First-principles data

formula & space group & case & functional & remark & result \\
\hline
aqueous cleavage of the Si-O bond of Si(OH)3-OSO2OH (a cluster model of SiO2 in sulfuric acid) by HO2⁻ (keeping its O-O bond) & - & extra explicit waters: 3, etchant: 1 M, mechanism: associative & r2SCAN-D4/SMD//B3LYP-D4 & this method missed its lab check & Gibbs free energy of the product complex relative to the separated reactants at 25 °C -125.4 kJ/mol \\
non-crystalline In–Ga–Zn oxide with [In]:[Ga]:[Zn] = 3:1:1 & - & O atom (bonded to 2 Ga and 1 Zn; 2.64 Å from the defect) at an O vacancy (charge 0; the missing O was bonded to 2 In and 1 Ga; nearest metals In at 1.6 Å, Ga at 1.7 Å, In at 2.2 Å, In at 3.1 Å and Zn at 3.5 Å) & HSE06 on r2SCAN geometries & such values missed their lab check; a learned potential made the glass & ¹⁷O C_Q 5.99 MHz \\
LiF & Fm-3m, No. 225 & under uniaxial tension along [111], all other stress components relaxed & r²SCAN & past the first instability in r2SCAN & strain perpendicular to both the pulling direction and [1-10] at 32.5% axial extension 0.8 %; strain perpendicular to both the pulling direction and [1-10] at 35% axial extension 1.2 %; strain perpendicular to both the pulling direction and [1-10] at 37.5% axial extension 1.7 %; strain perpendicular to both the pulling direction and [1-10] at 40% axial extension 2.2 %; strain perpendicular to both the pulling direction and [1-10] at 42.5% axial extension 2.6 %; strain perpendicular to both the pulling direction and [1-10] at 45% axial extension 3.3 % \\
hydroxylated (101) face of α-cristobalite SiO$_2$ with 4.9 OH nm⁻² present as single silanols & - & band of the rock of CH3 bonded to Si (the highest in wavenumber of 3 such; 3 modes per cell) at the reacting site before the step O-SiMe3* + HfCl4 → O-HfCl3* + SiMe3Cl (earlier: SiMe3(NMe2) binds at O-H and loses NMe2 as HNMe2), 1.6 nm² surface cell & GGA-PBEsol & not checked against measurements & infrared intensity I$_⊥$ (per cell, field perpendicular to the surface plane) 40 km/mol \\
monolayer of NbOI$_2$-type NbOClI (Cl and I on alternate bridges, with the metals paired across Cl) & - & high-symmetry nonpolar form, relaxed lattice & GGA-PBEsol & not checked against measurements & energy difference ΔE (this structure minus the polar one) 2.29 meV per 8-atom cell \\
polar orthorhombic (Pca21) ZrO2 with La on 3.12% of the cation sites and H on 1.56% of the anion sites & - & stress-free, one quasi-random Zr31LaO63H cell, uniform polarization reversal with oxygen crossing the cation planes, through Pbcm & GGA-PBEsol & the same calculation in r2SCAN+rVV10 missed its lab check; real films switch at far lower fields & forward-switching intrinsic E$_c$, from the steepest gradient of the energy–polarization path 14.2 MV/cm; intrinsic coercive field from the maximum slope of the switching path, backward 14.3 MV/cm \\
N dangling bond (backed by two Si) near the interface of Si3N4 on GaN(1-100) & - & 3.1 Å into the amorphous Si3N4 from interface 1, total charge 0, reaction: N• + H2 → N-H + H & RPBE & one path at one site in one model; not checked against measurements & formation energy of the initial state from the neutral dangling bond and gas-phase H$_2$ 1.28 eV; transition-state energy relative to the isolated neutral dangling bond and gas-phase H$_2$ 1.56 eV; energy of the final state with respect to the neutral dangling bond plus free H$_2$ 0.72 eV; reaction energy from isolated reactants to isolated products 0.56 eV \\
oxygen vacancy in 4:1:1 amorphous In-Sn-Zn oxide (In:Sn:Zn cation ratio) & - & E$_F$ at the CBM, referenced to ½O$_2$ & DD-PBE0 & a learned potential made the glass; not checked against measurements; some of its traps are shallow in r2SCAN, and may ionise in a larger cell; at some sites another trap is over 1 eV lower & site-to-site variation (standard deviation) of ΔH$_f$ for the defect with charge 0 0.56 eV \\
ferroelectric Pca2_1 HfO$_2$(111) film sandwiched between Ru(0001) electrodes under short-circuit conditions & - & 6 cation planes thick, hcp Ru strained to fit the film, abrupt single-domain model, polarization counted from cubic fluorite, with 1 O removed for each outermost cation at its top interface, polarized toward the top interface & TASK on r2SCAN+rVV10 geometries & the same calculation in HSE06 missed its lab check & electron SBH at the interface on the tail side of the polarization vector 2.46 eV; Φ$_n$ (P pointing toward the interface) 1.96 eV; hole barrier height for polarization directed away from the interface 3.32 eV; hole barrier Φ$_h$ at the interface with positive bound polarization charge 3.82 eV \\
the aqueous cleavage of the Al-As bond of Al(OH)2(H2O)-AsH2 (a cluster model of AlAs) by acid hydrolysis with H3O⁺ & - & 3 further explicit waters, etchant at 1 mol/L, an alternative to the lowest path found, hydrolysis & ωB97M-V/SMD//B3LYP-D4 & this method missed its lab check; the metal has fewer neighbors than in many solids, so may react far more easily than its film; the metal may hold too few waters; ωB97M-V's barriers on metals are below measured ones & Gibbs energy of activation at 25 °C taken as the largest increase from the reactants or any preceding minimum 51.2 kJ/mol \\
the aqueous cleavage of the Ge-N bond of GeF3-NH2 (a cluster model of the oxidised surface of a nitride of Ge) by OH⁻ & - & 3 further explicit waters, etchant at 1 mol/L, associative path & r2SCAN-D4/SMD//B3LYP-D4 & this method missed its lab check & Gibbs energy of activation at 25 °C taken as the largest increase from the reactants or any preceding minimum 48.9 kJ/mol; log10(k$_{Eyring}$/s⁻¹) per bond at 25 °C with 1 mol/L etchant 4.2 \\
one N2 molecule on free-standing pristine monolayer InSe & - & - & r2SCAN+rVV10 & bonds of the sheet break open & ZPE correction (permeation TS minus free-gas reference) 0.036 eV \\
tetragonal phase of HfO$_2$ (space group P42/nmc) with La substituting 12.5% of cation sites, charge-compensating vacancies on 3.12% of O sites, and the dopants grouped together on neighbouring sites & - & fully relaxed Hf$_{28}$La$_4$O$_{62}$ supercell & r²SCAN & the same calculation in r2SCAN+rVV10 missed its lab check; the polar phase is strongly distorted; the tetragonal cell is distorted, and is tetragonal only on average & relative energy (polar Pca2_1 phase = 0) -13.7 meV per formula unit \\
HF$_2$⁻-mediated Si–Ge bond scission in the SiGe model cluster Si(OH)F$_2$-GeH$_3$ in water & - & associative alternative to the lowest reaction path identified, at 1 M etchant with 3 more explicit waters & LC-ωPBE-D3(BJ)/SMD//B3LYP-D4 & this method missed its lab check; ωB97M-V's barriers for Ge and SiGe are far above those from measured etch rates & Gibbs energy of activation at 25 °C taken as the largest increase from the reactants or any preceding minimum 68.1 kJ/mol \\
H2O adsorbed on Mo(321) precovered with 3.6 N(CH3)2 per nm² & - & 1.11 nm² cell & rev-vdW-DF2 & - & d$_{min}$(O–Mo), adsorbate O to surface Mo 2.41 Å; longest O-H bond length in the adsorbate 1.00 Å \\
the aqueous equilibrium [Ce(H2O)8]³⁺ + C6H8N3O2⁻ ⇌ [Ce(C6H8N3O2)(H2O)7]²⁺ + H2O & - & ligand, in any protonation state: L-histidinate & r2SCAN-D4/SMD//B3LYP-D4 with no outer waters & the same calculation in ωB97M-V/SMD missed its lab check; the method's mean absolute error on like measurements is 10.1 log units; Ce's f orbital was held fixed, which can move it by several kJ/mol & base-10 logarithm of the binding constant K at 25 °C 11.1 \\
diffusion of the O vacancy along the (100) twin boundary in monoclinic HfO2 & - & charge 0 & r²SCAN & this method missed its lab check; not relaxed in its magnetic state & defect segregation energy with respect to bulk HfO$_2$ (negative = bound) 0.02 eV \\
non-crystalline In–Ga–Zn oxide with [In]:[Ga]:[Zn] = 10:1:1 & - & In atom (bonded to 6 O; 3.17 Å from the defect) at interstitial H (charge -1; as a hydroxyl; nearest metals Ga at 2.5 Å, In at 2.7 Å, In at 2.9 Å, In at 2.9 Å and In at 2.9 Å) & r²SCAN & such values missed their lab check, which had only other elements; a learned potential made the glass; metals trap two of the electrons, and in HSE06 such forms are almost never as stable as charge +1 & nuclear quadrupole interaction constant C_Q(¹¹⁵In) -329 MHz; asymmetry parameter of the nuclear quadrupole interaction 0.81 \\
gas-phase dissociative electron attachment e⁻ + ScH(tBu)2 → ScH(tBu)⁻ + tBu & - & - & r2SCAN-D4//ωB97X-D3(BJ) & not checked against measurements & thermodynamic energy threshold E$_{thr}$ at 0 K 1.75 eV \\
slab model of the orthorhombic Pca21 Hf$_{0.5}$Zr$_{0.5}$O$_2$ (111) surface (free-standing, 6 cation layers) & - & polar axis c, Hf and Zr in alternate planes, with 1 × (OH⁻ added on the positive face and H⁺ added on the negative face), doped with 2 N for O and 1 O vacancy per 45 Å² cell, dopants in the outermost cation layer at the polarization's negative face & r2SCAN+rVV10 & not checked against measurements; includes a lasting rearrangement of the host; sensitive to the arrangement of H; the k-mesh can miss a band edge & surface ionization energy at the positive end of the polarization 6.38 eV; ionisation energy at the polarisation's negative face 6.04 eV; P+ surface electron affinity 2.60 eV; electron affinity (negative polarization face) 2.26 eV; calculated energy gap (counting any surface states) 3.78 eV \\
Al$_2$O$_3$ (amorphous, 7.2 surface OH per nm²) & - & O atom (bonded to C and Hf; one of 3 alike) of intact adsorbed Hf(OEt)4, coverage 0.45 × 10¹⁴ cm⁻² & r2SCAN+rVV10 & one small patch, and a learned potential made the glass; the surface is metastable, as it has a lower form; a bond of the surface opens & O–C bond length 1.41 Å; O–Hf bond length 2.00 Å; z coordinate relative to the highest non-hydrogen atom of the slab without adsorbate 0.0 Å \\
amorphous In-Zn oxide (In:Zn = 1:1) & - & In atom (with a share of the trapped electrons; neighbours O at 2.13, 2.14, 2.19 and 2.33 Å; nearest metal In at 2.92 Å; 2.01 Å from the defect) at an O vacancy (charge 0; the missing O was bonded to 4 In; nearest metals In at 1.4 Å, In at 2.0 Å, In at 2.4 Å, In at 2.5 Å and Zn at 3.3 Å) & LAK ΔSCF on r2SCAN geometries & not checked against measurements; a learned potential made the glass & In 3d binding energy relative to the average for indium in the defect-free film 0.04 eV \\
diamond(100)-(2×1):H, one H per dimer carbon atom & - & etch step (*C)2(*CH)CH + HCl(g) → (*C)(*CH)CHCl + *CH (HCl breaking the C-C back bond), cell area 1.01 nm² & RPBE//r2SCAN+rVV10 & not checked against measurements & energy change on adsorption of the intact reactant (negative if bound) 0.07 eV; relative energy of the product (separated reactants = 0) 4.03 eV; reaction energy E$_{rxn}$ of product formation at the best site located, referenced to infinitely separated reactants 3.85 eV \\
AuAl$_2$ & Fm-3m, No. 225 & vacancy-assisted Mn migration, substitutional on the Al site, paired with V_Al & PBEsol on r2SCAN geometries & not checked against measurements; activation energies built on it missed their lab check & migration energy for three-dimensional diffusion 0.96 eV; peak energy of the highest impurity–vacancy exchange step, measured from the most strongly bound impurity–vacancy pair 0.96 eV \\
AlH$_2$Cl* → AlHCl* + H*, Al/Cu-terminated θ-CuAl$_2$(101) & - & - & r2SCAN+rVV10//rev-vdW-DF2 & this method puts whole depositions too far uphill & reaction energy relative to isolated adsorbed species, without coadsorbate interactions -0.29 eV \\
β-Si3N4(0001) with 6.0 NH2 and 6.0 NH per nm² & - & band of the symmetric Si-N stretch of N bonded to Hf and two Si (one mode per cell) at the reacting site before the step N-H* + N-Hf(NH2)3* → (N)2Hf(NH2)2* + NH3 (earlier: HfCl4 binds at N-H and loses Cl as HCl, then NH3 replaces the grafted group's Cl with NH2, releasing HCl (three times)), 1.5 nm² cell & rev-vdW-DF2 & such values missed their lab check in r2SCAN+rVV10 & harmonic vibrational wavenumber ν̃ 815 cm⁻¹ \\
SiO$_2$/Si$_{0.75}$Ge$_{0.25}$(110) interface with the Si$_{0.75}$Ge$_{0.25}$ strained to Si & - & Si dangling bond (backed by three Si, a centre of the Pb family) with added NH2 near the interface, Si$_{0.75}$Ge$_{0.25}$ side of interface 2, d = 0.8 Å & r²SCAN & one site in one model; the site was built around H, so may be tight; a lower structure may be missing; its depth differs with its charge; not checked against measurements & free-radical NH$_2$ binding energy (positive for binding), total charge 0 unchanged 3.28 eV; binding energy (positive if bound) relative to a free NH$_2$ radical, Fermi level at the VBM of Si$_{0.75}$Ge$_{0.25}$ 3.28 eV; energy released on binding a free NH$_2$ radical, Fermi level at the middle of the Si$_{0.75}$Ge$_{0.25}$ band gap 3.28 eV; E$_{bind}$ (> 0 for bound) with respect to free NH$_2$•, E$_F$ at CBM(Si$_{0.75}$Ge$_{0.25}$) 3.28 eV \\
non-crystalline In–Ga–Zn oxide with [In]:[Ga]:[Zn] = 2:1:3 & - & O atom (bonded to 2 In and 1 Ga; to 3 In and 1 Ga without the defect; 1.82 Å from the defect) at interstitial H (charge +1; as a hydroxyl; nearest metals Zn at 2.4 Å, Ga at 2.4 Å, In at 2.4 Å, Zn at 2.6 Å and In at 2.7 Å) & HSE06 on r2SCAN geometries & such values missed their lab check; a learned potential made the glass; includes a lasting rearrangement of the glass & ¹⁷O C_Q 4.70 MHz \\
GaAs (F-43m) with Hf on 6.25% of the Ga sites (1.4×10²¹ cm⁻³) & - & periodic array of neutral dopants, at the undoped r2SCAN lattice, no spin-orbit coupling & LAK on r2SCAN geometries & not checked against measurements & centroid of the lowest minority-spin Hf d-derived conduction-band level above the VBM 2.46 eV; lowest minority-spin conduction-band Hf d level, bottom relative to E$_{VBM}$ 1.88 eV; top of the lowest hafnium d level, minority spin, in the conduction band, above the valence band edge 3.19 eV; filling fraction of the lowest-lying minority-spin Hf d state in the conduction band 0.0 %; Hf site-projected fraction of the lowest minority-channel Hf d-like CB state 40 % \\
CH$_3$O adsorbate on Rh(111) precovered with acetylacetonate (acac) at an areal density of 1.9 nm⁻² & - & 1.57 nm² cell, acac: acetylacetonate & rev-vdW-DF2 & - & d$_{min}$(O–Rh), adsorbate O to surface Rh 2.15 Å; C–H bond length in the adsorbate 1.10 Å; C–O bond length in the adsorbate 1.43 Å \\
Ge(001)-(2×1):H surface, apart from the reacting sites & - & reaction Ga(CH3)2* + H* → GaCH3* + CH4(g) (elimination from an adsorbed fragment; the group's CH3 leaves with the other site's H) at the two atoms of one dimer (Ge-Ga(CH3)2 and Ge-H), 2.56 nm² supercell & r2SCAN+rVV10 & - & transition-state interatomic distance of the C–H bond made in the reaction 1.48 Å; TS bond length of the Ga–C bond that is cleaved 2.18 Å; TS bond length of the Ge–H bond that is cleaved 1.92 Å; lower bound on the imaginary frequency of the transition state 1220 cm⁻¹ \\
gas-phase ligand exchange MoH2Cp2 + Al(N(CH3)2)3 → MoH(N(CH3)2)Cp2 + AlH(N(CH3)2)2 & - & - & ωB97M-V//ωB97X-D3(BJ) & - & Eckart transmission coefficient for the highest-energy transition state at 100 °C 1; Eckart transmission coefficient for the highest-energy transition state at 200 °C 1; Eckart transmission coefficient for the highest-energy transition state at 300 °C 1; Eckart transmission coefficient for the highest-energy transition state at 400 °C 1 \\